Computed values

## Gd2Mo2O7 in Fd-3m
r2SCAN results
mass per unit volume: 7.41 g/cm^3
energy above the lowest-energy combination of other phases: 44 meV per atom
E_coh per atom: 6.41 eV per atom
density of states at the Fermi level: 0.22 per eV per atom